- gaseous GaF2⁺, singlet, cation of: gallium difluoride: ωB97X-D3(BJ) Ga–F interatomic distance (central atom to ligand) 1.665 Å, F–Ga–F angle 180 degrees
- the gas-phase ligand exchange GaF3 + BH3 → GaHF2 + BH2F: ωB97X-D3(BJ) internuclear separation of the reacting Ga–F bond in the first reactant 1.73 Å, Mayer bond order of the first reactant's reacting gallium–fluorine bond 1.06, Ga Hirshfeld charge (first reactant) 0.83 e, d(B–H) of the reacting bond in the second reactant 1.20 Å, Mayer bond order (MBO) of the reactive B–H bond in the second reactant 0.98, Hirshfeld partial charge on the B atom of the second reactant 0.18 e
- post-reaction complex of the ligand exchange GaF3 + AlH(CH3)2 → GaHF2 + Al(CH3)2F in the gas phase, multiplicity = 1: ωB97X-D3(BJ) Ga–F distance (bond broken in the reaction) 1.92 Å, Ga-F MBO (bond broken on reaction) 0.52, Al–H distance (bond broken in the reaction) 3.95 Å, Al-H MBO (bond broken on reaction) 0.00, Ga-H internuclear distance for the bond formed in going from reactants to products 1.53 Å, bond order (Mayer) of the Ga–H bond formed on going from reactants to products 0.97
- gaseous GaF, name: gallium monofluoride: ωB97X-D3(BJ) d(Ga–F) 1.790 Å
- the product complex of the gas-phase ligand exchange GaF3 + AlH3 → GaHF2 + AlH2F, singlet: ωB97X-D3(BJ) Ga–F distance (bond broken in the reaction) 3.67 Å, Ga-F MBO (bond broken on reaction) 0.00, Al–H distance (bond broken in the reaction) 3.81 Å, Al-H MBO (bond broken on reaction) 0.00, Ga-H internuclear distance for the bond formed in going from reactants to products 1.54 Å, bond order (Mayer) of the Ga–H bond formed on going from reactants to products 0.97